Simulation summary

compound & system & theory & remark & average inverse relaxation time for phonon-defect scattering at 2 THz [ns⁻¹] & average inverse relaxation time for phonon-defect scattering at 3 THz [ns⁻¹] & average inverse relaxation time for phonon-defect scattering at 4 THz [ns⁻¹] & average inverse relaxation time for phonon-defect scattering at 6 THz [ns⁻¹] & average inverse relaxation time for phonon-defect scattering at 8 THz [ns⁻¹] & average inverse relaxation time for phonon-defect scattering at 12 THz [ns⁻¹] \\
\hline
zinc-blende carborundum & beryllium atom occupying a silicon lattice site, charge -1, 1 unpaired electron, no free-carrier scattering, 1e20 defects/cm³ & r2SCAN + T-matrix and Boltzmann transport & this method missed its lab check on dopants that give free carriers; the defect's scattering is probably a little low; leaves out scattering by the defect's spin or reorientation & 0.22 & 1.2 & 3.9 & 24 & 67 & 100 \\